crystal, space group, case, functional, remark, E_surf [J/m^2]
Mg2Rh3In, P4/mmm, "(110) surface, 4.4 Å film", SCAN+rVV10, doubtful: it includes the strain energy of another functional's geometry, 1.80